Calculated properties

formula & symmetry & method & remark & result \\
\hline
ordered Mg0.2Cd0.8S & R3m, rhombohedral & r2SCAN+rVV10 shifted to the HSE06 gap & - & calculated excess of the optical onset over the energy gap 0.03 eV; energy at which direct absorption first reaches 10 per micrometre 3.64 eV; direct-transition absorption coefficient α(589 nm) 0.00 per μm; ideal solar cell efficiency for a 0.5 μm thick absorber with direct absorption only 13.7 % \\
TaOAt2 & C2/m, monoclinic & r2SCAN+rVV10 shifted to the HSE06 gap & - & calculated excess of the optical onset over the energy gap 0.18 eV; energy at which direct absorption first reaches 10 per micrometre 2.62 eV; direct-transition absorption coefficient α(589 nm) 7.6 per μm; ideal solar cell efficiency for a 0.5 μm thick absorber with direct absorption only 26.1 % \\
K4CdAs2 (potassium cadmium arsenide) & R-3m, rhombohedral & r2SCAN+rVV10 shifted to the HSE06 gap & - & calculated excess of the optical onset over the energy gap 0.63 eV; energy at which direct absorption first reaches 10 per micrometre 2.50 eV; direct-transition absorption coefficient α(589 nm) 3.2 per μm; ideal solar cell efficiency for a 0.5 μm thick absorber with direct absorption only 17.0 % \\
NiCo2SiO4 & Cm & r2SCAN+U shifted to the HSE06 gap & - & calculated excess of the optical onset over the energy gap 1.38 eV; energy at which direct absorption first reaches 10 per micrometre 2.37 eV; direct-transition absorption coefficient α(589 nm) 0.00 per μm; ideal solar cell efficiency for a 0.5 μm thick absorber with direct absorption only 4.8 % \\
HfAgTeO6 & C2/c, monoclinic & r2SCAN shifted to the HSE06 gap & - & calculated excess of the optical onset over the energy gap 0.13 eV; energy at which direct absorption first reaches 10 per micrometre 2.21 eV; direct-transition absorption coefficient α(589 nm) 1.1 per μm; ideal solar cell efficiency for a 0.5 μm thick absorber with direct absorption only 18.6 % \\
Na2PdCr2O8 & P-1 & r2SCAN shifted to the HSE06 gap & - & calculated excess of the optical onset over the energy gap 0.26 eV; energy at which direct absorption first reaches 10 per micrometre 3.31 eV; direct-transition absorption coefficient α(589 nm) 0.00 per μm; ideal solar cell efficiency for a 0.5 μm thick absorber with direct absorption only 8.4 % \\
AcFeTcO6 (actinium iron technetium oxide) & P312, trigonal & r2SCAN+U shifted to the HSE06 gap & - & calculated excess of the optical onset over the energy gap 0.00 eV; energy at which direct absorption first reaches 10 per micrometre 1.42 eV; direct-transition absorption coefficient α(589 nm) 1.3 per μm; ideal solar cell efficiency for a 0.5 μm thick absorber with direct absorption only 31.8 % \\
AmTeO5 & P-1, triclinic & r2SCAN shifted to the HSE06 gap & - & calculated excess of the optical onset over the energy gap 0.11 eV; energy at which direct absorption first reaches 10 per micrometre 2.63 eV; direct-transition absorption coefficient α(589 nm) 0.00 per μm; ideal solar cell efficiency for a 0.5 μm thick absorber with direct absorption only 12.8 % \\
SnCr2GeO8 & C2/m, monoclinic & r2SCAN+U shifted to the HSE06 gap & - & calculated excess of the optical onset over the energy gap 0.01 eV; energy at which direct absorption first reaches 10 per micrometre 1.78 eV; ideal solar cell efficiency for a 0.5 μm thick absorber with direct absorption only 27.8 % \\
BaCaFe4O7 & Cc & r2SCAN+U shifted to the HSE06 gap & - & calculated excess of the optical onset over the energy gap 0.05 eV; energy at which direct absorption first reaches 10 per micrometre 3.79 eV; direct-transition absorption coefficient α(589 nm) 0.00 per μm; ideal solar cell efficiency for a 0.5 μm thick absorber with direct absorption only 12.8 % \\
LiBaNdS3 & Pnma & r2SCAN+rVV10 shifted to the HSE06 gap & 4f levels left out & calculated excess of the optical onset over the energy gap 0.44 eV; energy at which direct absorption first reaches 10 per micrometre 4.01 eV; direct-transition absorption coefficient α(589 nm) 0.00 per μm; ideal solar cell efficiency for a 0.5 μm thick absorber with direct absorption only 3.4 % \\
bismuthinite (Bi2S3) & Pnma, orthorhombic & r2SCAN+rVV10 shifted to the HSE06 gap & - & calculated excess of the optical onset over the energy gap 0.19 eV; energy at which direct absorption first reaches 10 per micrometre 2.43 eV; direct-transition absorption coefficient α(589 nm) 0.58 per μm; ideal solar cell efficiency for a 0.5 μm thick absorber with direct absorption only 18.5 % \\
BiKGeS3 & P2_1/m, monoclinic & r2SCAN+rVV10 shifted to the HSE06 gap & - & calculated excess of the optical onset over the energy gap 0.23 eV; energy at which direct absorption first reaches 10 per micrometre 1.95 eV; ideal solar cell efficiency for a 0.5 μm thick absorber with direct absorption only 22.8 % \\
TiCrLaBaO6 & Pmma, orthorhombic & r2SCAN+U shifted to the HSE06 gap & - & calculated excess of the optical onset over the energy gap 0.50 eV; energy at which direct absorption first reaches 10 per micrometre 4.40 eV; direct-transition absorption coefficient α(589 nm) 0.00 per μm; ideal solar cell efficiency for a 0.5 μm thick absorber with direct absorption only 5.8 % \\
S & Fddd, orthorhombic & r2SCAN+rVV10 shifted to the HSE06 gap & - & calculated excess of the optical onset over the energy gap 0.47 eV; energy at which direct absorption first reaches 10 per micrometre 3.19 eV; direct-transition absorption coefficient α(589 nm) 0.00 per μm; ideal solar cell efficiency for a 0.5 μm thick absorber with direct absorption only 5.5 % \\
ScCrN2 & R-3m & r2SCAN shifted to the HSE06 gap & - & calculated excess of the optical onset over the energy gap 0.05 eV; energy at which direct absorption first reaches 10 per micrometre 2.80 eV; direct-transition absorption coefficient α(589 nm) 0.00 per μm; ideal solar cell efficiency for a 0.5 μm thick absorber with direct absorption only 11.8 % \\
C8H8O4F2 & P-1 & r2SCAN+rVV10 shifted to the HSE06 gap & - & calculated excess of the optical onset over the energy gap 0.03 eV; energy at which direct absorption first reaches 10 per micrometre 3.36 eV; direct-transition absorption coefficient α(589 nm) 0.00 per μm; ideal solar cell efficiency for a 0.5 μm thick absorber with direct absorption only 2.1 % \\
C13H4O2S5 & P-1, triclinic & r2SCAN+rVV10 shifted to the HSE06 gap & - & calculated excess of the optical onset over the energy gap 0.23 eV; energy at which direct absorption first reaches 10 per micrometre 2.48 eV; direct-transition absorption coefficient α(589 nm) 4.7 per μm; ideal solar cell efficiency for a 0.5 μm thick absorber with direct absorption only 26.1 % \\
Ca2Ru3O8 (calcium ruthenium oxide) & C2/m, monoclinic & r2SCAN shifted to the HSE06 gap & - & calculated excess of the optical onset over the energy gap 0.09 eV; energy at which direct absorption first reaches 10 per micrometre 2.05 eV; ideal solar cell efficiency for a 0.5 μm thick absorber with direct absorption only 24.3 % \\
HgBiTeI & P3m1, trigonal & r2SCAN+rVV10 shifted to the HSE06 gap & - & calculated excess of the optical onset over the energy gap 0.20 eV; energy at which direct absorption first reaches 10 per micrometre 2.21 eV; direct-transition absorption coefficient α(589 nm) 5.5 per μm; ideal solar cell efficiency for a 0.5 μm thick absorber with direct absorption only 25.2 % \\
KCuCoBr5 & C2/c & r2SCAN+U+rVV10 shifted to the HSE06 gap & - & calculated excess of the optical onset over the energy gap 0.01 eV; energy at which direct absorption first reaches 10 per micrometre 1.96 eV; direct-transition absorption coefficient α(589 nm) 14 per μm; ideal solar cell efficiency for a 0.5 μm thick absorber with direct absorption only 23.9 % \\
CsMnS2 (cesium manganese sulfide) & C2/m, monoclinic & r2SCAN+rVV10 shifted to the HSE06 gap & - & calculated excess of the optical onset over the energy gap 0.27 eV; energy at which direct absorption first reaches 10 per micrometre 3.04 eV; direct-transition absorption coefficient α(589 nm) 2.2 per μm; ideal solar cell efficiency for a 0.5 μm thick absorber with direct absorption only 24.4 % \\
Cs3RbNa2As2 (cesium rubidium sodium arsenide) & P3m1, trigonal & r2SCAN+rVV10 shifted to the HSE06 gap & - & calculated excess of the optical onset over the energy gap 0.31 eV; energy at which direct absorption first reaches 10 per micrometre 1.87 eV; direct-transition absorption coefficient α(589 nm) 32 per μm; ideal solar cell efficiency for a 0.5 μm thick absorber with direct absorption only 21.9 % \\
Au2SrGeSe2S2 & C2, monoclinic & r2SCAN+rVV10 shifted to the HSE06 gap & - & calculated excess of the optical onset over the energy gap 1.12 eV; energy at which direct absorption first reaches 10 per micrometre 2.96 eV; direct-transition absorption coefficient α(589 nm) 0.31 per μm; ideal solar cell efficiency for a 0.5 μm thick absorber with direct absorption only 10.4 % \\
Cs2Tl2IrO4 (cesium thallium iridium oxide) & C2/m, monoclinic & r2SCAN+rVV10 shifted to the HSE06 gap & - & calculated excess of the optical onset over the energy gap 0.04 eV; energy at which direct absorption first reaches 10 per micrometre 2.07 eV; direct-transition absorption coefficient α(589 nm) 12 per μm; ideal solar cell efficiency for a 0.5 μm thick absorber with direct absorption only 23.6 % \\
Ca2ZnBiSb (calcium zinc bismuth antimonide) & Cmc2_1, orthorhombic & r2SCAN+rVV10 shifted to the HSE06 gap & - & calculated excess of the optical onset over the energy gap 0.20 eV; energy at which direct absorption first reaches 10 per micrometre 1.97 eV; direct-transition absorption coefficient α(589 nm) 14 per μm; ideal solar cell efficiency for a 0.5 μm thick absorber with direct absorption only 10.4 % \\
SrPb2P2 (strontium lead phosphide) & R-3m, rhombohedral & r2SCAN+rVV10 shifted to the HSE06 gap & - & calculated excess of the optical onset over the energy gap 0.48 eV; energy at which direct absorption first reaches 10 per micrometre 1.73 eV; direct-transition absorption coefficient α(589 nm) 15 per μm; ideal solar cell efficiency for a 0.5 μm thick absorber with direct absorption only 8.2 % \\
Os-Be compound OsBe3 & I4/mmm, tetragonal & r2SCAN shifted to the HSE06 gap & - & calculated excess of the optical onset over the energy gap 1.30 eV; energy at which direct absorption first reaches 10 per micrometre 1.91 eV; direct-transition absorption coefficient α(589 nm) 20 per μm; ideal solar cell efficiency for a 0.5 μm thick absorber with direct absorption only 4.1 % \\
RaPH & R3m, rhombohedral & r2SCAN+rVV10 shifted to the HSE06 gap & - & calculated excess of the optical onset over the energy gap 0.30 eV; energy at which direct absorption first reaches 10 per micrometre 2.47 eV; direct-transition absorption coefficient α(589 nm) 5.2 per μm; ideal solar cell efficiency for a 0.5 μm thick absorber with direct absorption only 18.8 % \\
NaLiCeS3 (sodium lithium cerium sulfide) & P2_1/m, monoclinic & r2SCAN shifted to the HSE06 gap & - & calculated excess of the optical onset over the energy gap 0.24 eV; energy at which direct absorption first reaches 10 per micrometre 2.48 eV; direct-transition absorption coefficient α(589 nm) 0.00 per μm; ideal solar cell efficiency for a 0.5 μm thick absorber with direct absorption only 14.5 % \\
RePbO4I & Pmn2_1, orthorhombic & r2SCAN shifted to the HSE06 gap+SOC & - & calculated excess of the optical onset over the energy gap 0.08 eV; energy at which direct absorption first reaches 10 per micrometre 2.96 eV; direct-transition absorption coefficient α(589 nm) 0.00 per μm; ideal solar cell efficiency for a 0.5 μm thick absorber with direct absorption only 9.6 % \\
La2GeAt2 & P-3m1 & r2SCAN shifted to the HSE06 gap+SOC & - & calculated excess of the optical onset over the energy gap 0.29 eV; energy at which direct absorption first reaches 10 per micrometre 0.80 eV; direct-transition absorption coefficient α(589 nm) 20 per μm; ideal solar cell efficiency for a 0.5 μm thick absorber with direct absorption only 7.8 % \\